Crystal & Symmetry & System & Functional & Remark & Result \\
\hline
BiLa$_{2}$FeO$_{6}$ & R$\bar{3}$ & -0.8% uniaxial strain along [1-100] & MACE-MPA-0 (machine-learned potential) & - & strain-induced change in total energy 0.334 meV/atom; uniaxial stress (+ tensile, − compressive) -0.900 GPa \\
SrFe2HfO6 & R3 & +2% biaxial strain in the (0001) plane & MACE-MPA-0 (machine-learned potential) & - & strain-induced change in total energy 8.965 meV/atom; mean biaxial stress (tension positive) 5.817 GPa \\
Al7PAs6 & Imm2 & -1% biaxial strain in the (001) plane & GFN1-xTB (tight binding) & - & strain-induced change in total energy 1.152 meV/atom; mean biaxial stress (tension positive) -0.860 GPa \\
NaLiNb2O6 & R3 & +3% shear strain between [0001] and [11-20] & GGA-PBE & - & strain-induced change in total energy 0.690 meV/atom; τ$_{shear}$ 0.595 GPa \\
ordered Ba$_{0.5}$Sr$_{0.5}$TiO$_{3}$ & Fm$\bar{3}$m & -1% biaxial strain in the (111) plane & CHGNet 0.3.0 (machine-learned potential) & - & strain-induced change in total energy 2.492 meV/atom; mean biaxial stress (tension positive) -3.176 GPa \\
ordered Ge$_{0.5}$Si$_{0.5}$O$_{2}$ & P2$_{1}$ & -1% biaxial strain in the (001) plane & rVV10 & doubtful: it includes the strain energy of another functional's geometry & strain-induced change in total energy -1.097 meV/atom \\
Hf$_{3}$S$_{4}$Se$_{2}$ & - & 2D form, -0.5% uniaxial strain in its plane, at right angles to a shortest lattice vector & SevenNet-0 (machine-learned potential) & - & strain-induced change in total energy 0.169 meV/atom; in-plane uniaxial stress (+ tensile, − compressive) -0.277 N/m \\
cobalt monoboride & Pnma & +0.8% biaxial strain in the (001) plane & DFT-LDA & - & strain-induced change in total energy 1.642 meV/atom; mean biaxial stress (tension positive) 4.343 GPa \\
Al$_{4}$CuRu & P2$_{1}$/m & +3% uniaxial strain along [001] & PET-MAD-S 1.6 (machine-learned potential) & - & strain-induced change in total energy 6.319 meV/atom; uniaxial stress (+ tensile, − compressive) 4.335 GPa \\
Ni3Cu2Al5 & P4/mmm & -3% uniaxial strain along [110] & PET-OMat-S (machine-learned potential) & - & strain-induced change in total energy 5.274 meV/atom; uniaxial stress (+ tensile, − compressive) -4.364 GPa \\
zinc sulphide & P6$_{3}$mc & +1.6% biaxial strain in the (0001) plane, other dimensions held & Stillinger-Weber (force field) & - & strain-induced change in total energy 5.122 meV/atom; mean biaxial stress (tension positive) 2.446 GPa \\
SnZrPb$_{2}$O$_{6}$ & Amm2 & -3% biaxial strain in the (100) plane, other dimensions held & r²SCAN & doubtful & strain-induced change in total energy 30.68 meV/atom \\
sodalite-type tetracalcium trialuminate & - & -1% biaxial strain in the (001) plane & rigid-ion Morse (force field) & - & strain-induced change in total energy 0.853 meV/atom; mean biaxial stress (tension positive) -0.945 GPa \\
ordered Sb$_{2}$Se$_{0.5}$Te$_{2.5}$ & P1 & -1% biaxial strain in the (010) plane & r²SCAN+D3(BJ) & - & strain-induced change in total energy 1.155 meV/atom; mean biaxial stress (tension positive) -0.575 GPa \\
BaSr2Ge3O9 & P4/mmm & +4.5% biaxial strain in the (110) plane, other dimensions held & PET-OMAD-S (machine-learned potential) & - & strain-induced change in total energy 54.03 meV/atom; mean biaxial stress (tension positive) 15.03 GPa \\
CaH2O2 & - & sheet, -3% biaxial strain in its plane & GGA-PBEsol & - & strain-induced change in total energy 8.648 meV/atom; average in-plane stress (tensile positive) -2.109 N/m \\